DFT results

- a-SiO2 with a surface OH coverage of 4.1 per nm², tris(dimethylamino)(methyl)silane adsorbed, 1.45 nm² periodic slab, gas held at 10 Pa: transition-state theory on rev-vdW-DF2//r²SCAN+rVV10 (remark: not checked against measurements; one patch of a glass that a learned potential made; the slab has a lower form) lg θeq for molecular adsorption at 250 °C, with no reactions considered -5.7